With r2SCAN meta-GGA, we obtain for Fe₁₀AlB₃ (space group No. 225) a theoretical electronic band gap of 0.00 eV. With the Bethe-Salpeter equation (on r2SCAN's bands), we obtain for BaBS₃ (space group No. 14) an E_b^BSE (lowest singlet exciton) of 0.948 eV, a splitting between the lowest singlet and the lowest bright exciton of 703 meV, an energy difference ΔE between the first non-dark singlet state and the lowest singlet state of 0.000 meV and a singlet–triplet energy gap ΔE_ST of 502.1 meV. Calculations on Li at an interstitial site (Liᵢ) in In₃GaO₆ (space group No. 148) with the study of a defect (r2SCAN, against HSE06's band edges) yield a mid-gap defect formation energy in the most favourable chemical-potential limit of 0.14 eV and a midgap interstitial formation energy E_form relative to the elemental phase of -2.30 eV. With r2SCAN+rVV10, we obtain for the (001) surface of Y2Zr3Si4 (space group P41212) a surface formation energy of 1.93 J/m2. With PBE0, we obtain for Bi₂₄V₂O₄₁ (space group No. 16) a theoretical electronic band gap of 3.62 eV. With r2SCAN meta-GGA, we obtain for YZrSn (space group No. 129) (remark: the magnetic order is undecided) a max. atomic moment of 0.12 Bohr magnetons, a magnetic polarization J of 0.02 T, an absolute DOS spin polarization at E_F of 20 % and an energy gain of the FM state over the most stable alternative spin configuration of 1 meV per magnetic atom. With HSE06 hybrid DFT, we obtain for SrGa₄O₇ (space group No. 15) a theoretical electronic band gap of 4.41 eV. With r2SCAN meta-GGA, we obtain for Bi₃Nb₁₂WO₃₆ (space group No. 1) an atomic volume of 12.9 A^3/atom. Calculations on 1T-chromium disulfide with r2SCAN+rVV10 yield an atomic volume of 17.2 A^3/atom. Calculations on Ca₇MgZn₈O₁₆ (space group No. 8) with r2SCANh yield a net spin moment of 0.00 μB/atom. Calculations on Ag₈Hg₄Ge₃NbTe₈S₈ (space group No. 5) with r2SCAN+rVV10 yield a max. atomic moment of 0.41 Bohr magnetons, a magnetic polarization J of 0.00 T and an energy gain of the FM state over the most stable alternative spin configuration of -41 meV per magnetic atom. With r2SCAN+D4, we obtain for the AlC₄N₂H₄Br₃ (20-3) surface (space group No. 15) a surface formation energy of 0.16 J/m2.